DFT results

DFT-r2SCAN gives NiAg<sub>3</sub> (space group #123) a resistivity–mean free path product in the basal plane of 9.338 10⁻¹⁶ Ω m² and a ρ × λ parallel to the c axis of 10.68 10⁻¹⁶ Ω m². DFT-PBEsol predicts that LuAgZn<sub>2</sub> (space group #166) (on the lattice of LaAgZn2) has a resistivity–mean free path product in the basal plane of 8.759 10⁻¹⁶ Ω m² and a ρ × λ parallel to the c axis of 13.42 10⁻¹⁶ Ω m². DFT-PBEsol predicts that HfTaNbC<sub>3</sub> (space group #156) has a resistivity–mean free path product in the basal plane of 10.47 10⁻¹⁶ Ω m², a ρ × λ parallel to the c axis of 12.33 10⁻¹⁶ Ω m², a Poisson's ratio (Voigt–Reuss–Hill average) of 0.209, a longitudinal sound velocity v<sub>l</sub> (polycrystalline) of 7.072 km s⁻¹, a v<sub>t</sub> (polycrystal) of 4.288 km s⁻¹ and a Debye temperature from elastic constants of 627.6 K. DFT-r2SCAN gives MgCuZn<sub>2</sub> (space group #123) a resistivity–mean free path product in the basal plane of 10.28 10⁻¹⁶ Ω m² and a ρ × λ parallel to the c axis of 9.824 10⁻¹⁶ Ω m². DFT-PBEsol gives SrMg<sub>3</sub>Ag<sub>2</sub> (space group #191) a resistivity–mean free path product in the basal plane of 13.34 10⁻¹⁶ Ω m², a ρ × λ parallel to the c axis of 9.147 10⁻¹⁶ Ω m², a Poisson's ratio (Voigt–Reuss–Hill average) of 0.291, a longitudinal sound velocity v<sub>l</sub> (polycrystalline) of 4.062 km s⁻¹, a v<sub>t</sub> (polycrystal) of 2.206 km s⁻¹ and a Debye temperature from elastic constants of 255.8 K. DFT-r2SCAN gives BaRhCu2 (space group R-3m) a resistivity–mean free path product in the basal plane of 12.03 10⁻¹⁶ Ω m² and a ρ × λ parallel to the c axis of 52.57 10⁻¹⁶ Ω m². DFT-r2SCAN gives CuRh<sub>2</sub>Zn (space group #119) a resistivity–mean free path product in the basal plane of 14.27 10⁻¹⁶ Ω m² and a ρ × λ parallel to the c axis of 18.20 10⁻¹⁶ Ω m². DFT-r2SCAN gives YZn<sub>2</sub>Al (space group #166) (on the lattice of YPd2Al) a resistivity–mean free path product in the basal plane of 15.72 10⁻¹⁶ Ω m² and a ρ × λ parallel to the c axis of 10.27 10⁻¹⁶ Ω m². DFT-r2SCAN gives AuAgCu (space group I4mm) a resistivity–mean free path product in the basal plane of 8.240 10⁻¹⁶ Ω m² and a ρ × λ parallel to the c axis of 9.764 10⁻¹⁶ Ω m². DFT-PBEsol gives BaPdInAl<sub>2</sub> (space group #107) a resistivity–mean free path product in the basal plane of 12.31 10⁻¹⁶ Ω m², a ρ × λ parallel to the c axis of 20.21 10⁻¹⁶ Ω m², a Poisson's ratio (Voigt–Reuss–Hill average) of 0.303, a longitudinal sound velocity v<sub>l</sub> (polycrystalline) of 4.175 km s⁻¹, a v<sub>t</sub> (polycrystal) of 2.221 km s⁻¹ and a Debye temperature from elastic constants of 258.9 K. DFT-r2SCAN predicts that ScTaO<sub>2</sub> (space group #160) has a resistivity–mean free path product in the basal plane of 18.95 10⁻¹⁶ Ω m² and a ρ × λ parallel to the c axis of 84.33 10⁻¹⁶ Ω m². DFT-r2SCAN predicts that Cu<sub>3</sub>Si (space group #139) has a resistivity–mean free path product in the basal plane of 8.916 10⁻¹⁶ Ω m² and a ρ × λ parallel to the c axis of 10.03 10⁻¹⁶ Ω m². DFT-PBEsol gives Ti<sub>4</sub>IrPt (space group #123) a resistivity–mean free path product in the basal plane of 11.02 10⁻¹⁶ Ω m², a ρ × λ parallel to the c axis of 16.41 10⁻¹⁶ Ω m², a Poisson's ratio (Voigt–Reuss–Hill average) of 0.300, a longitudinal sound velocity v<sub>l</sub> (polycrystalline) of 5.340 km s⁻¹, a v<sub>t</sub> (polycrystal) of 2.856 km s⁻¹ and a Debye temperature from elastic constants of 383.4 K. DFT-r2SCAN predicts that WRu<sub>3</sub> (space group #139) has a resistivity–mean free path product in the basal plane of 6.305 10⁻¹⁶ Ω m² and a ρ × λ parallel to the c axis of 6.214 10⁻¹⁶ Ω m². DFT-r2SCAN gives MoW3 (space group P4/mmm) a resistivity–mean free path product in the basal plane of 8.905 10⁻¹⁶ Ω m² and a ρ × λ parallel to the c axis of 8.761 10⁻¹⁶ Ω m². DFT-PBEsol gives MgRh<sub>2</sub>AgB (space group #123) a resistivity–mean free path product in the basal plane of 57.01 10⁻¹⁶ Ω m², a ρ × λ parallel to the c axis of 43.55 10⁻¹⁶ Ω m², a Poisson's ratio (Voigt–Reuss–Hill average) of 0.325, a longitudinal sound velocity v<sub>l</sub> (polycrystalline) of 5.535 km s⁻¹, a v<sub>t</sub> (polycrystal) of 2.816 km s⁻¹ and a Debye temperature from elastic constants of 389.6 K.